{"formula": "In3P2Sb", "sg": "No. 119", "case": "under 4.5 GPa pressure", "xc": "SevenNet-l3i5 (machine-learned potential)", "lowest optical phonon at the zone centre (negative if imaginary) [cm⁻¹]": 45.32}
{"formula": "alpha-tin(II) oxide", "sg": "No. 129", "case": "biaxially strained by +1.5% in the (001) plane, cell otherwise fixed", "xc": "PBE+D3(BJ)", "lowest optical phonon at the zone centre (negative if imaginary) [cm⁻¹]": 107.3}
{"formula": "In2Sc3N5", "sg": "No. 139", "xc": "PET-OMAD-S (machine-learned potential)", "lowest optical phonon at the zone centre (negative if imaginary) [cm⁻¹]": 94.80}
{"formula": "CuPt-ordered GaInSb2", "case": "under 2 GPa pressure", "xc": "GGA-PBEsol", "lowest optical phonon at the zone centre (negative if imaginary) [cm⁻¹]": 28.72}
{"formula": "LaYO3", "sg": "P-3m1", "case": "-0.5% biaxial strain in the (10-10) plane", "xc": "GGA-PBEsol", "lowest optical phonon at the zone centre (negative if imaginary) [cm⁻¹]": 72.82}
{"formula": "alpha-sodium cobalt oxide", "xc": "SevenNet-0 (machine-learned potential)", "lowest optical phonon at the zone centre (negative if imaginary) [cm⁻¹]": 134.5}
{"formula": "GeSi2", "sg": "No. 44", "case": "under 2 GPa pressure", "xc": "LDA", "lowest optical phonon at the zone centre (negative if imaginary) [cm⁻¹]": 101.7}
{"formula": "hexagonal boron nitride", "case": "+0.8% uniaxial deformation along [1-100]", "xc": "GFN1-xTB (tight binding)", "lowest optical phonon at the zone centre (negative if imaginary) [cm⁻¹]": 18.54}
{"formula": "AlGaAs2", "sg": "No. 156", "xc": "GGA-PBEsol", "lowest optical phonon at the zone centre (negative if imaginary) [cm⁻¹]": 61.40}
{"formula": "Na2La2Si3O10", "sg": "I4/mmm", "xc": "SevenNet-l3i5+D3(BJ) (machine-learned potential)", "lowest optical phonon at the zone centre (negative if imaginary) [cm⁻¹]": 76.22}
{"formula": "Al4PAs3", "sg": "No. 8", "case": "(001)-plane biaxial strain: -1.5%", "xc": "GGA-PBEsol", "lowest optical phonon at the zone centre (negative if imaginary) [cm⁻¹]": 66.63, "mean electronic relative permittivity": 9.212, "long-wavelength refractive index (mean over directions)": 3.035}
{"formula": "SnSi5C6", "sg": "No. 146", "xc": "GFN1-xTB (tight binding)", "lowest optical phonon at the zone centre (negative if imaginary) [cm⁻¹]": 160.2}
{"formula": "NbZr4N5", "sg": "No. 71", "xc": "PET-OMat-S (machine-learned potential)", "lowest optical phonon at the zone centre (negative if imaginary) [cm⁻¹]": 101.8}
{"formula": "zirconium orthogermanate", "sg": "No. 65", "case": "+3% uniaxial deformation along [100]", "xc": "GGA-PBEsol", "lowest optical phonon at the zone centre (negative if imaginary) [cm⁻¹]": 142.8}
{"formula": "ThPt2Si2", "sg": "I4/mmm", "case": "-3.6% biaxial strain in the (100) plane, other dimensions held", "xc": "GGA-PBEsol", "lowest optical phonon at the zone centre (negative if imaginary) [cm⁻¹]": 58.70}
{"formula": "wurtzite aluminium antimonide", "xc": "GGA-PBEsol", "lowest optical phonon at the zone centre (negative if imaginary) [cm⁻¹]": 44.33}